Calculated properties

Crystal  Case  Method  Remark  Result
α-cristobalite SiO2(101) slab with 4.9 single Si–OH groups per square nanometer of surface  reaction Mg-O-H* + Zr(NMe2)4 → Mg-O-Zr(NMe2)3* + HNMe2 (next cycle's ligand exchange; following O-H* + MgCp2 → O-Mg(C5H5)* + CpH and then O-Mg(C5H5)* + H2O → O-Mg(OH)* + CpH; the grafted Mg is bonded to two O and one OH of the surface), cell area 1.63 nm²  transition-state theory on HSE06-D3(BJ)//r2SCAN+rVV10 with a ωB97M-V cluster correction  r2SCAN+rVV10 missed its lab check on barriers; a barrierless path may exist; a lower path may exist; the products lie above the transition state; the starting surface has a lower form  common logarithm of the rate coefficient in s⁻¹ for reaction from the adsorbed state at T = 100 °C 7.8; common logarithm of the rate coefficient in s⁻¹ for reaction from the adsorbed state at T = 200 °C 8.8; common logarithm of the rate coefficient in s⁻¹ for reaction from the adsorbed state at T = 300 °C 9.5; common logarithm of the rate coefficient in s⁻¹ for reaction from the adsorbed state at T = 400 °C 9.9
β-Si3N4(0001) with respective NH2 and NH surface densities of 6.0 and 6.0 nm⁻²  reaction Ga-N-H* + AlCl3 → Ga-N-AlCl2* + HCl (next cycle's ligand exchange; following N-H* + GaMe3 → N-GaMe2* + CH4 and then N-GaMe2* + NH3 → N-GaMe(NH2)* + CH4 and then N-GaMe(NH2)* + NH3 → N-Ga(NH2)2* + CH4; the grafted Ga is bonded to one N and one NH2 of the surface), cell area 1.50 nm²  transition-state theory on HSE06-D3(BJ)//r2SCAN+rVV10  r2SCAN+rVV10 missed its lab check on barriers; a higher saddle may lie on the way; other bonds change too; the products lie above the transition state  common logarithm of the rate coefficient in s⁻¹ for reaction from the adsorbed state at T = 100 °C 5.3; common logarithm of the rate coefficient in s⁻¹ for reaction from the adsorbed state at T = 200 °C 7.0; common logarithm of the rate coefficient in s⁻¹ for reaction from the adsorbed state at T = 300 °C 8.1; common logarithm of the rate coefficient in s⁻¹ for reaction from the adsorbed state at T = 400 °C 8.9
Si(100)-2×1 saturated with coadsorbed OH and H (one pair per dimer, all OH on one side of the row)  reaction O-H* + O-InMe2* → (O)2InMe* + CH4 (later ligand exchange; following O-H* + InMe3 → O-InMe2* + CH4; the grafted In is bonded to one O and one OH of the surface), cell area 1.18 nm²  transition-state theory on HSE06-D3(BJ)//r2SCAN+rVV10 with a CCSD(T) cluster correction  r2SCAN+rVV10 missed its lab check on barriers  barrier-crossing rate constant at 100 °C expressed as log10(k/s⁻¹) -3.5; barrier-crossing rate constant at 200 °C expressed as log10(k/s⁻¹) -0.1; barrier-crossing rate constant at 300 °C expressed as log10(k/s⁻¹) 2.1; barrier-crossing rate constant at 400 °C expressed as log10(k/s⁻¹) 3.7